First-principles data

| crystal | theory | remark | E$_{a}$ from the adsorbed reactant [eV] |
|---|---|---|---|
| the reaction Mo((CH3)3CN)(N(CH3)2)2* → Mo((CH3)3CN)(N(CH3)2)* + N(CH3)2* on Mo/Si-terminated tetragonal MoSi2(110) | rev-vdW-DF2 | this method missed its lab check | 0.63 |